Calculated properties

Crystal  Space group  System  Method  Result
NbTa$_2$N$_3$  No. 189  under 4 GPa pressure  PBEsol  electronic DOS g(E$_F$) 0.122 states/eV per atom
BaSi  No. 63  -  PBEsol  electronic DOS g(E$_F$) 0.377 states/eV per atom
Au$_5$K  No. 191  -  LDA  electronic DOS g(E$_F$) 0.233 states/eV per atom
Co2Cu2InTl  P-6m2  -  PBE  electronic DOS g(E$_F$) 0.617 states/eV per atom; spin polarization near the Fermi level -32.57 %; largest single-site spin moment (m$_{max}$) 1.284 μB
TiS$_2$  No. 137  under 4 GPa pressure  PW91  electronic DOS g(E$_F$) 0.025 states/eV per atom
ZrTe$_2$  No. 164  using the IrTe$_2$ cell parameters  LDA  electronic DOS g(E$_F$) 0.377 states/eV per atom; ⟨v$_F$⟩ 3.626 10⁵ m/s
Ag$_3$Li  No. 194  +3% biaxial strain parallel to (0001), zero out-of-plane strain  PBE  electronic DOS g(E$_F$) 0.303 states/eV per atom; strain-induced change in total energy 15.47 meV/atom; average in-plane normal stress (+ tensile, − compressive) 4.356 GPa
Fe$_4$RbCsAs$_4$  No. 65  (100)-plane biaxial strain: -1.2%  PBE  electronic DOS g(E$_F$) 0.852 states/eV per atom; spin polarization near the Fermi level -71.03 %; largest single-site spin moment (m$_{max}$) 0.947 μB; strain-induced change in total energy 1.886 meV/atom; average in-plane normal stress (+ tensile, − compressive) -1.216 GPa
Ga$_3$Tl$_5$  No. 12  -  PBEsol  electronic DOS g(E$_F$) 0.480 states/eV per atom
RuCoTiSi6  I4mm  -  PBE  electronic DOS g(E$_F$) 0.450 states/eV per atom
WNb  No. 65  -  LAK  electronic DOS g(E$_F$) 0.751 states/eV per atom; ⟨v$_F$⟩ 6.457 10⁵ m/s
Pd2Ga  P-62m  -  PBEsol  electronic DOS g(E$_F$) 0.382 states/eV per atom
Zn$_3$CuO$_4$  No. 156  -  PBEsol  electronic DOS g(E$_F$) 0.418 states/eV per atom; spin polarization near the Fermi level -41.19 %; largest single-site spin moment (m$_{max}$) 0.227 μB
V$_3$TiO$_6$  No. 146  -  r²SCAN  electronic DOS g(E$_F$) 0.664 states/eV per atom; spin polarization near the Fermi level 3.58 %; largest single-site spin moment (m$_{max}$) 1.542 μB
ReSnS$_3$Se  No. 156  under 1.5 GPa pressure  rVV10  electronic DOS g(E$_F$) 0.403 states/eV per atom; spin polarization near the Fermi level 78.79 %; largest single-site spin moment (m$_{max}$) 0.822 μB
Co$_4$Mn$_4$CN  No. 123  under 1.5 GPa pressure  BLYP  electronic DOS g(E$_F$) 1.019 states/eV per atom; spin polarization near the Fermi level -34.84 %; largest single-site spin moment (m$_{max}$) 2.172 μB